At the r²SCAN level, Mg4InGa3 in P4/mmm, No. 123 shows an electrons per atom (filled shells, In 5s) of 1.5, a band centre from the Fermi level (filled shells, In 5s) of -5.52 eV, an electrons per atom (filled shells, In 5p) of 2.8, a band centre from the Fermi level (filled shells, In 5p) of -3.12 eV, an electrons per atom (filled shells, Ga 4s) of 1.6 and a band centre from the Fermi level (filled shells, Ga 4s) of -5.83 eV.